DFT results

When atomic S adsorbed on TiN(111), with a full layer of NH in the places of the next N (coverage of 1.08 × 10¹⁴ cm⁻²) is calculated with r²SCAN+rVV10 (remark: an idealized termination; a bond of the surface opens), the deformation energy of the surface is 3.02 eV, the interaction energy of the deformed adsorbate and surface is -6.22 eV, the nonlocal dispersion term of the adsorption energy is -0.01 eV, the zero-point energy change on adsorption is 0.04 eV and the highest harmonic wavenumber of the adsorbate is 558 cm-1. We ran ωB97M-V//ωB97X-D3(BJ) on the gas-phase DI process e⁻ + AgCl(NH3) → 2e⁻ + AgCl⁺ + NH3 (remark: not checked against measurements) and found that its thermochemical threshold energy at 0 K is 11.05 eV. We ran RPBE on a single Ir adatom at an A-type step on Ir(111) with Sb in every other edge site (remark: the adatom is metastable, as it's lower once it enters or rearranges the surface; the added element's arrangement is assumed) and found that its energy at the step's foot relative to the terrace is -1.092 eV. When a C atom (bonded to H and 2 C, and to 2 Mo of the surface) of intact adsorbed hexafluoroacetylacetone (enol) on Mo(110) (clean surface) (coverage 0.89 × 10¹⁴ cm⁻²) is calculated with r²SCAN ΔSCF on r²SCAN+rVV10 geometries (remark: its lab check passed, but had no case like this), the core-level C 1s binding energy (from the Fermi level, calibrated to one measured line) is 284.49 eV. When the CsCl-type RuAl(110) / about 10 Å of melt-quenched Ti3SiN4 / CsCl-type RuAl(110) junction (the lowest in energy of 3 small samples, listed from the bottom up, close-packed rows parallel) is calculated with LAK + Landauer transport (remark: the same calculation in r2SCAN missed its lab check on sharp joins of pure metals; a learned potential made the glass), the specific resistance is 8.95 fΩ m², the mean electron reflection probability is 92.4 % and the Landauer conductance per area is 0.1032 ×10¹⁵ S/m². We ran r²SCAN+rVV10 on rev-vdW-DF2 geometries on an ordered monolayer of the alkyne C20H38 (R-C≡CH → RCC* + ½ H2, R = octadecyl) on unmodified copper (111) (remark: this kind of calculation missed its lab check) and found that its packing density with the lowest energy per molecule (out of 3.64, 4.55 and 5.21) is 3.64 molecules/nm². When an isolated 0.72 nm thick (110) slab of scandium trialuminide (space group Pm-3m, no. 221) (thickness 5 atomic layers, two Al-terminated surfaces, plus an ordered top-side Cl adlayer, areal density 4.2 at./nm², T = 300 K, I ∥ [001]) is calculated with r2SCAN (remark: not checked against measurements), the ballistic conductance per width (Fermi level shifted by -0.2 eV) is 5.85 G₀/nm, the ballistic conductance per width (Fermi level shifted by -0.1 eV) is 6.35 G₀/nm, the ballistic conductance per width (Fermi level shifted by +0.1 eV) is 5.95 G₀/nm and the ballistic conductance per width (Fermi level shifted by +0.2 eV) is 5.64 G₀/nm. When an H atom (of a hydroxyl; nearest O at 0.991 and 1.74 Å; its O has Zn at 2.07 Å (which has 4 O), In at 2.17 Å (6 O), In at 2.29 Å (6 O)) at interstitial H (charge -1; as a hydroxyl; nearest metals In at 2.5 Å, In at 2.5 Å, In at 2.8 Å, Zn at 2.8 Å and In at 3.0 Å) in amorphous InGaZnO4 (cooled at 270 K/ps) is calculated with HSE06 on r²SCAN geometries (remark: such values missed their lab check, which had only other elements; a learned potential made the glass; metals trap two of the electrons, and in HSE06 such forms are almost never as stable as charge +1), the quadrupole coupling C_Q of ²H is 0.213 MHz and the field-gradient asymmetry η is 0.04. We ran PBEsol on HSE06 geometries on C on O's site next to a vacancy of O in HfZrO4 (space group Pc) (polar orthorhombic phase, Hf and Zr in alternate (001) planes, charge -1, spin 1/2, on the O site with 1 Hf and 2 Zr at a mean 2.11 Å and the O site with 2 Hf and 2 Zr at a mean 2.19 Å, about C1 symmetry, nucleus: Zr with 6 O at 2.11 to 2.23 Å, with the most spin) (remark: this charge is never the stable one; the isotropic part is numerically unsure by about 3 MHz; the isotropic part lacks core polarization) and found that its isotropic ⁹¹Zr hyperfine coupling a is -158 MHz. We ran ωB97X-D3(BJ) on the reactant complex of the gas-phase abstraction Ru(PhEt)(chd) + OH → Ru(cyclo[C(CHCH3)CHCHCHCHCH])(chd) + H2O (doublet; PhEt: ethylbenzene, chd: 1,3-cyclohexadiene) and found that its entropy at 298 K and 1 bar relative to the separated reactants is -124.2 J/(mol K), its Ru-O distance (additional bond between the two reactants) is 1.96 Å, its Ru-O Mayer bond order (additional bond between the two reactants) is 0.81, its total Hirshfeld charge on the first reactant's atoms is 0.31 e and its net spin population on the first reactant's atoms is 0.97. We ran PBEsol on HSE06 geometries on the model's 4 Zn atoms bonded to five O in the amorphous InGa3Zn2O8 in a stack of amorphous HfO2 film on amorphous InGa3Zn2O8 (remark: atoms' shifts narrowly missed their lab check; one small model of the interface) and found that its mean initial-state Zn 2p binding-energy shift (relative to the mean line inside the amorphous InGa3Zn2O8) is -0.17 eV, its lowest initial-state Zn 2p binding-energy shift (relative to the mean line inside the amorphous InGa3Zn2O8) is -0.36 eV and its highest initial-state Zn 2p binding-energy shift (relative to the mean line inside the amorphous InGa3Zn2O8) is 0.14 eV. When the gas-phase dissociation Zr(MeCp)2(OMe)⁻ → Zr(MeCp)(OMe) + MeCp⁻ is calculated with ωB97M-V//ωB97X-D3(BJ) (remark: not checked against measurements; more diffuse functions might bind the anion more), the dissociation energy at 0 K is 2.97 eV. When the gas-phase reaction IrCp(CO)2 → Ir(CO)2 + Cp is calculated with a collision-limit estimate on ωB97M-V//PBE0-D3(BJ) (remark: not checked against measurements; spin-orbit coupling is treated only roughly), the log10 of an upper bound on the high-pressure rate constant in s⁻¹ (200 °C) is -23.1, the log10 of an upper bound on the high-pressure rate constant in s⁻¹ (300 °C) is -15.7 and the log10 of an upper bound on the high-pressure rate constant in s⁻¹ (400 °C) is -10.5. We ran CCSD(T)//ωB97X-D3(BJ) on the gas-phase dissociative electron attachment e⁻ + SiEtCl2 → SiCl2 + C2H5⁻ (remark: not checked against measurements) and found that its thermochemical threshold energy at 0 K is 2.10 eV. We ran HSE06 + transition-state theory with r²SCAN prefactors on amorphous indium gallium zinc oxide (In:Ga:Zn = 1:4:1 in atomic ratio) with interstitial hydrogen (sample mean) (remark: a learned potential made the glass; the activation energy is too high, to judge by measurements) and found that its log10 of the defect's diffusivity in cm²/s (at 100 °C, Fermi level at the conduction band minimum, with trapping at charge -1) is -20.1, its log10 of the defect's diffusivity in cm²/s (at 200 °C, Fermi level at the conduction band minimum, with trapping at charge -1) is -16.1, its log10 of the defect's diffusivity in cm²/s (at 300 °C, Fermi level at the conduction band minimum, with trapping at charge -1) is -13.6 and its log10 of the defect's diffusivity in cm²/s (at 400 °C, Fermi level at the conduction band minimum, with trapping at charge -1) is -11.8. We ran scalar-relativistic PBE0 on a neutral Si atom interacting with a neutral Xe atom in vacuum (lowest-energy electronic solution found, vs. two non-interacting atoms) (remark: not checked against measurements) and found that its interaction energy (0.25 Å apart) is 7982.3 eV, its interaction energy (0.3 Å apart) is 5328.0 eV, its interaction energy (0.35 Å apart) is 3666.0 eV, its interaction energy (0.4 Å apart) is 2579.8 eV, its interaction energy (0.45 Å apart) is 1872.1 eV and its interaction energy (0.5 Å apart) is 1399.8 eV. We ran PBEsol on the Σ3 (111)[1-10] symmetric tilt grain boundary in CsCl-type RhAl (remark: not checked against measurements) and found that its work of separation is 3.37 J/m². We ran rev-vdW-DF2 on one In atom on substrate-free monolayer 1H-TaS2 with an isolated O_S point defect in the top S sublayer (in its adsorbed configuration, reached from the upper face) and found that its Bader charge of In is 0.77 e, its Hirshfeld moment of In is 0.00 μB, its net spin moment is 0 μB, its shortest In-O distance is 2.40 Å and its shortest In-Ta distance is 3.55 Å. We ran rev-vdW-DF2 on CCHCH2CCCH2CH2CHO(a) → CCHCH2CCCH2CH2CO(a) + H(a) on the Ru(0001) facet (remark: not checked against measurements) and found that its reaction energy (each species adsorbed separately) is -0.48 eV. When hexagonal ZnO (P63mc) in which Sb substitutes for 1.39% of the Zn (dopant concentration 5.9×10²⁰ cm⁻³) (without spin-orbit coupling, r2SCAN cell size and shape kept as before doping, periodically spaced neutral dopants, local point group 3m) is calculated with LAK on r²SCAN geometries (remark: the same calculation in HSE06 missed its lab check; another form is close in energy, and other methods may prefer it), the calculated change in the band gap on doping (between the host-like band edges) is 0.303 eV. We ran r²SCAN+rVV10 on the band of the antisymmetric Si-N stretch of NH bonded to two Si (one mode per cell) at the reacting site before the step N-H* + Hf(NEtMe)4 → N-Hf(NEtMe)3* + HNEtMe on β-Si3N4(0001) with 6.0 NH2/nm² and 6.0 NH/nm² (computational cell 1.5 nm² in area) (remark: not checked against measurements; less sure, as it couples to atoms that were held) and found that its infrared intensity (per cell, field normal to the surface) is 2.5 km/mol. We ran r2SCAN on V_O near the orthorhombic Hf0.5Zr0.5O2(100)/amorphous SiO2 interface (0.7 Å into the orthorhombic Hf0.5Zr0.5O2 from interface 1, total charge +2, reaction: H in the O vacancy + H on a nearby anion → the vacancy + H2) (remark: one path at one site in one model; only H's modes are counted; not checked against measurements) and found that its zero-point correction to the forward barrier (with hydrogen) is -0.117 eV, its zero-point correction to the forward barrier (with deuterium) is -0.083 eV, its zero-point correction to the reverse barrier (with hydrogen) is -0.065 eV, its zero-point correction to the reverse barrier (with deuterium) is -0.046 eV, its zero-point correction to the reaction energy (with hydrogen) is -0.052 eV and its zero-point correction to the reaction energy (with deuterium) is -0.037 eV. When [Cu(C2H7NO)(H2O)4]2+ (solvent: water) (octahedral, doublet, ligand bound by 1 alcohol OH and 1 amine N, protonated at coordinated alcohol O; ligand, in any protonation state: ethanolamine) is calculated with B3LYP-D4/C-PCM with no outer waters, the O-H bond length of the most positive H is 0.972 Å, the zero-point energy is 521.4 kJ/mol and the coordination number of Cu is 6. When Cu_i migration in rutile germanium dioxide (path: the lowest for long-range travel along one line, charge +2) is calculated with PBEsol (remark: not checked against measurements), the migration barrier is 0.36 eV and the migration volume (positive if pressure raises the barrier) is 0.3 Å³.